Calculated properties

Formula	Symmetry	Functional	Theoretical least direct gap [eV]
ZnGeTe<sub>5</sub>	I-4, #82	HSE06	1.17